Simulation summary

r²SCAN+SOC gives a ScGe3(001) slab (Cmcm) (5.7-Å-thick slab) an E_vac − E_F of 4.31 eV.